Within r²SCAN+rVV10, a Cl atom (bonded to Al) of intact adsorbed AlMeCl2 on clean Rh(111) surface (adsorbed at an areal density of 1.01/nm²) is found to have a bond length Cl-Al of 2.11 Å and a height above the adsorbate-free surface's top heavy atom of 3.7 Å.

Within r²SCAN+rVV10, a Cl atom (bonded to Al, and to Al of the surface) of intact adsorbed AlCl3 on amorphous Al$_{2}$O$_{3}$ with 7.2 F atoms/nm² (adsorbed at an areal density of 0.90/nm²) (remark: one small patch, and a learned potential made the glass; the surface is metastable, as it has a lower form; a bond of the surface opens) is found to have a bond length Cl-Al of 2.24 Å, a bond length Cl-Al (to the surface) of 2.36 Å and a height above the adsorbate-free surface's top heavy atom of 0.6 Å.

Within r²SCAN+rVV10, a surface Cl atom (bonded to Al of the adsorbate; 2.5 Å above the adsorbate-free surface's top heavy atom) beside reacted AlMe2(OiPr) (split into C4H10AlClO (with Cl from the slab, with no bond to the surface) and CH3 (on Si)) on Si(100)-(2×1), with one Cl on each dimer atom (coverage 0.85 per nm²) (remark: other products may be lower) is found to have a bond length Cl-Al (to the adsorbate) of 2.11 Å.

A Cl atom (bonded to Al and 2 Ni of the surface) of reacted SnCl4 (split into Cl3Sn (on Al and Ni) and Cl (on Al and Ni)) on bare NiAl (110) substrate (adsorbed at an areal density of 1.08/nm²) was studied in r²SCAN+rVV10 (remark: other products may be lower), where its bond length Cl-Al (to the surface) equals 2.27 Å, its shortest bond length Cl-Ni (to the surface) equals 2.38 Å, its longest bond length Cl-Ni (to the surface) equals 2.55 Å and its height above the adsorbate-free surface's top heavy atom equals 1.7 Å.